First-principles data

r²SCAN run on Pd14GaGe (Amm2) finished: number of 4d electrons per palladium atom in filled states = 9.3, centre of gravity of the occupied Pd 4d states with respect to the Fermi energy = -2.57 eV, number of 4s electrons per gallium atom in filled states = 1.1, centre of gravity of the occupied Ga 4s states with respect to the Fermi energy = -7.07 eV, number of 4p electrons per gallium atom in filled states = 2.0, centre of gravity of the occupied Ga 4p states with respect to the Fermi energy = -4.12 eV